At the HSE level, NaBaTaReO₆ (F-43m) shows a calculated minimum direct energy gap of 1.49 eV, a ρ of 8.15 g/cm³ and a formation energy with respect to competing phases of 28 meV atom⁻¹. According to r²SCAN, Ti₄Mn₆AlGe (R-3m) has a maximum atomic magnetic moment μ_max of 2.82 μB, a saturation magnetic polarisation Js of 0.00 T and a magnitude of the spin polarisation of the Fermi-level density of states of 0.00 %. At the r2SCAN+U level, NaFe₅O₈ (P-3c1) shows a ρ of 4.64 g/cm³ and a formation energy with respect to competing phases of 32 meV atom⁻¹. At the r²SCAN level, Ca₃SiSe₅ (P-1) shows a net magnetic moment μ of 0.00 μ_B/atom. According to r2SCAN with independent particles and HSE06's gap, where absorption reaches 1 per μm, NbVO5 (Pnma) (gap: HSE06, wavelength: 589, thickness: 500) (remark: 0.40 eV above the gap) has an E(α = 1 μm⁻¹) of 3.66 eV. At the HSE06+D3 level, Tl₂CdSe₂ (Ibam) shows a net magnetic moment μ of 0.00 μ_B/atom. According to r2SCAN+rVV10, tricalcium diarsenide (P-3m1) has a ρ of 3.21 g/cm³ and an E_coh of 3.91 eV/atom. In the lab, Ca3As2 (phase not stated) shows a density of 3.031 g/cm³ (298 K). According to r2SCAN+rVV10, VSbP (C2/m) has a calculated band gap Eg of 0.00 eV. According to r²SCAN, Pd3Tl (P63/mmc) has a bulk modulus B0 of 146 GPa. At the HSE level, GaTiPN4 (I-4) shows a calculated minimum direct energy gap of 3.65 eV and a calculated Eg (with SOC) of 3.39 eV. At the r²SCAN level, Cs₂NiAs₂ (P2₁/c) shows a formation energy from the elements of -0.34 eV/atom. At the r²SCAN level, Co₃Ni₃C (P-3m1) shows a calculated band gap Eg of 0.00 eV. At the r2SCAN+rVV10 level, Zn2In2Se5 (P3m1) shows a calculated band gap Eg of 0.21 eV. According to r2SCAN+rVV10, Zn5Te3Se2 (P2221) has an atomic volume of 25.7 Å³/atom. According to r2SCAN+rVV10, Cu₃AgPO₂ (P3m1) has an atomic volume of 12.3 Å³/atom. According to r2SCAN+U, SrLa₂GeO₆ (Pna2₁) (no spin) has an atomic volume of 13.5 Å³/atom.